Computed values

When the band of the C-H stretch of CH bonded to three C (16 modes per cell) on diamond(100)-(2×1), with one H on each dimer atom (1.0 nm² cell) is calculated with r²SCAN+rVV10, the ω_harm (lowest mode of the band) is 3009 1/cm, the harmonic vibrational frequency of the band's highest mode is 3040 1/cm, the harmonic frequency (E ⊥ surface) is 3040 1/cm and the harmonic frequency for in-plane polarization is 3013 1/cm. When the band of the bend of CH bonded to two C and Co (mixed with the skeletal bend at CH bonded to two C and Co; the 6th highest in wavenumber of 6 such; 5 modes per cell) at the reacting site after the step CoCp(CO)2 → Co(C5H5)(CO)* + CO* on bare Rh(111) (1.0 nm² cell) is calculated with r²SCAN+rVV10 (remark: such values missed their lab check in r2SCAN+rVV10; the product may have lower forms), the ω_harm (lowest mode of the band) is 833 1/cm and the harmonic vibrational frequency of the band's highest mode is 864 1/cm. We ran r²SCAN+rVV10 on the band of the bend of CH bonded to two C and Ir (mixed with the C-C stretch of CH bonded to two C and Ir; the 4th highest in wavenumber of 5 such; 4 modes per cell) at the reacting site before the step C5H5* + H* → CpH (earlier: CpH dissociates at a bond to H) on bare (111)-oriented Ir (1.0 nm² cell) (remark: such values missed their lab check in r2SCAN+rVV10) and found that its ω_harm (lowest mode of the band) is 929 1/cm and its harmonic vibrational frequency of the band's highest mode is 970 1/cm. When the band of the rock of CH3 bonded to Si (mixed with the antisymmetric Si-C stretch of CH3 bonded to Si; the 3rd highest in wavenumber of 3 such; 3 modes per cell) at the reacting site after the step SiMe3(NMe2) → SiMe3* + NMe2* on bare GaAs(110) (1.4 nm² cell) is calculated with r²SCAN+rVV10 (remark: the product may have lower forms), the ω_harm (lowest mode of the band) is 681 1/cm and the harmonic vibrational frequency of the band's highest mode is 703 1/cm.